Computed values

Measurements on ZrC (Fm-3m) find a density of 6730 kg/m³ and a cohesive energy of 7.93 eV per atom (NaCl type). rock-salt ZrC in Fm-3m was studied in DFT (r2SCAN), where its theoretical density equals 6.56 g/cm3, its energy relative to the most stable decomposition products equals -65 meV/atom, its cohesive energy per atom equals 7.65 eV atom⁻¹ and its density of states at the Fermi level equals 0.13 per eV per atom.